{"formula": "Ag2SeTe", "sg": "R-3m, no. 166", "xc": "DFT (r2SCAN)", "density of states N(E) averaged over approximately EF ± 0.2 eV [states/eV per atom]": 0.450, "mean magnitude of the group velocity on the Fermi surface [10⁵ m/s]": 8.121}
{"formula": "MgNb3", "sg": "Pm-3n", "xc": "DFT (r2SCAN)", "density of states N(E) averaged over approximately EF ± 0.2 eV [states/eV per atom]": 1.299}
{"formula": "Li3Ga", "sg": "Fm-3m", "xc": "WC", "density of states N(E) averaged over approximately EF ± 0.2 eV [states/eV per atom]": 0.393, "mean magnitude of the group velocity on the Fermi surface [10⁵ m/s]": 8.121}
{"formula": "RhPt", "sg": "P4/mmm", "case": "+1.6% biaxial strain in the (110) plane", "xc": "optB88-vdW", "density of states N(E) averaged over approximately EF ± 0.2 eV [states/eV per atom]": 1.940, "energy relative to the unstrained structure [meV per atom]": 7.562, "mean in-plane stress σ∥ (positive = tensile) [GPa]": 4.340}
{"formula": "GeSn2", "sg": "P-3m1, no. 164", "case": "3 GPa", "xc": "DFT (PBEsol)", "density of states N(E) averaged over approximately EF ± 0.2 eV [states/eV per atom]": 0.094}
{"formula": "Ge2SbGaTe5", "sg": "P3m1, no. 156", "xc": "PBE+SOC", "density of states N(E) averaged over approximately EF ± 0.2 eV [states/eV per atom]": 0.295}
{"formula": "Hf3Ni", "sg": "P63/mmc", "case": "at 5 GPa", "xc": "DFT (PBE)", "density of states N(E) averaged over approximately EF ± 0.2 eV [states/eV per atom]": 1.067}
{"formula": "SnSi3C2Ge2", "sg": "P3m1, no. 156", "xc": "WC", "density of states N(E) averaged over approximately EF ± 0.2 eV [states/eV per atom]": 0.091}
{"formula": "NbTa3Si4", "sg": "Pmmm, no. 47", "xc": "DFT (PBE)", "density of states N(E) averaged over approximately EF ± 0.2 eV [states/eV per atom]": 0.408}
{"formula": "CoPt3Ni2", "sg": "C2/m, no. 12", "case": "-1.5% biaxial strain parallel to (001)", "xc": "DFT (PBEsol)", "density of states N(E) averaged over approximately EF ± 0.2 eV [states/eV per atom]": 1.231, "spin polarization near the Fermi level [%]": -60.42, "largest local spin magnetic moment μ_spin [μ_B]": 1.902, "energy relative to the unstrained structure [meV per atom]": 7.566, "mean in-plane stress σ∥ (positive = tensile) [GPa]": -6.286}
{"formula": "HgSiCSe", "case": "2D form", "xc": "PBEsol+SOC", "density of states N(E) averaged over approximately EF ± 0.2 eV [states/eV per atom]": 0.419}
{"formula": "platinum silicide", "sg": "Pmmn, no. 59", "case": "at the lattice parameters of NiSi", "xc": "DFT (r2SCAN)", "density of states N(E) averaged over approximately EF ± 0.2 eV [states/eV per atom]": 0.080, "G_Hill [GPa]": 160.3, "polycrystalline Young's modulus (Hill) [GPa]": 440.6, "Poisson's ratio from the Hill-averaged bulk and shear moduli": 0.375, "longitudinal sound velocity vl (polycrystalline) [km s⁻¹]": 6.990, "vt (polycrystal) [km s⁻¹]": 3.130}